Within DFT-r2SCAN, Al on Zn's site next to interstitial H in zinc-blende ZnSe (F-43m) (charge 0, C3v symmetry, local vibrational mode: the highest of 3, mainly a stretch of Al-H) (remark: the neighbours' giving way would lower it by roughly 2%) is found to have a v = 0 → 1 transition wavenumber in this mode's one-dimensional anharmonic potential of 1660 1/cm, an anharmonic wavenumber of the first overtone of 3269 1/cm, an anharmonic fundamental wavenumber with deuterium substituted for hydrogen of 1201 1/cm, a hydrogen-to-deuterium ratio of anharmonic vibrational wavenumbers of 1.382 and a relative anharmonic shift from the harmonic wavenumber of -3.1 %.
Within DFT-r2SCAN, a defect pair of an interstitial H atom and a Zr-site vacancy (H_i–V_Zr) in zircon-type ZrSiO4 (charge -1, C1 symmetry, local vibrational mode: the highest of 3, mainly a stretch of O-H) (remark: the neighbours' giving way would lower it by roughly 2%) is found to have a v = 0 → 1 transition wavenumber in this mode's one-dimensional anharmonic potential of 3321 1/cm, an anharmonic wavenumber of the first overtone of 6424 1/cm, an anharmonic fundamental wavenumber with deuterium substituted for hydrogen of 2464 1/cm, a hydrogen-to-deuterium ratio of anharmonic vibrational wavenumbers of 1.348 and a relative anharmonic shift from the harmonic wavenumber of -5.8 %.